gas-phase dissociative ionization e⁻ + Nb(NtBu)Br3 → Nb(NtBu)Br2 + Br⁺ + 2 e⁻
functional: r2SCAN-D4//ωB97X-D3(BJ)
remark: not checked against measurements
thermodynamic threshold (T = 0 K): 15.85 eV

gas-phase dissociative electron attachment e⁻ + SeCl(NHMe) → Se(NHMe)⁻ + Cl
functional: PBE0-D3(BJ)//ωB97X-D3(BJ)
remark: not checked against measurements
thermodynamic threshold (T = 0 K): 1.33 eV

the gas-phase dissociative electron attachment e⁻ + Ta(NtBu)Br → TaBr⁻ + NtBu
functional: B2GP-PLYP-D3(BJ)//ωB97X-D3(BJ)
remark: not checked against measurements; a ground state's spin is unsure
thermodynamic threshold (T = 0 K): 5.06 eV

gas-phase ion-pair formation e⁻ + BMe(OiPr) → BMe⁺ + OiPr⁻ + e⁻
functional: B2GP-PLYP-D3(BJ)//ωB97X-D3(BJ)
remark: not checked against measurements
thermodynamic threshold (T = 0 K): 11.70 eV

the gas-phase dissociative ionization e⁻ + SiFBr2I → SiBr2I⁺ + F + 2 e⁻
functional: r2SCAN-D4//ωB97X-D3(BJ)
remark: not checked against measurements
thermodynamic threshold (T = 0 K): 13.70 eV

the gas-phase dissociative ionization e⁻ + Si(O)H → SiH⁺ + O + 2 e⁻
functional: ωB97M-V//ωB97X-D3(BJ)
remark: not checked against measurements
thermodynamic threshold (T = 0 K): 13.70 eV

fragmentation of an isolated Hf(GeH₃)Cl₃ molecule into HfCl₃⁻ and GeH₃ upon electron attachment
functional: ωB97M-V//ωB97X-D3(BJ)
remark: not checked against measurements
thermodynamic threshold (T = 0 K): 1.28 eV

formation of the Zn(NSi₂H₆)⁺/Cl⁻ ion pair in electron collisions with free ZnCl(NSi₂H₆) molecules
functional: r2SCAN-D4//ωB97X-D3(BJ)
remark: not checked against measurements
thermodynamic threshold (T = 0 K): 9.23 eV

the gas-phase dissociative electron attachment e⁻ + AsO2 → AsO⁻ + O
functional: B2GP-PLYP-D3(BJ)//ωB97X-D3(BJ)
remark: not checked against measurements
thermodynamic threshold (T = 0 K): 2.33 eV

dissociative (e,2e) reaction of gas-phase (CF₃)₂CHOH leading to neutral CF₃CH(CF₂)OH and the F⁺ ion, parent molecule: hexafluoroisopropanol
functional: r2SCAN-D4//ωB97X-D3(BJ)
thermodynamic threshold (T = 0 K): 22.70 eV

the gas-phase dissociative ionization e⁻ + CuI → Cu⁺ + I + 2 e⁻
functional: r2SCAN-D4//ωB97X-D3(BJ)
remark: not checked against measurements; includes a large, rough spin-orbit shift
thermodynamic threshold (T = 0 K): 11.12 eV

formation of the BCl⁺/I⁻ ion pair in electron collisions with free BClI molecules
functional: CCSD(T)//ωB97X-D3(BJ)
remark: not checked against measurements
thermodynamic threshold (T = 0 K): 8.75 eV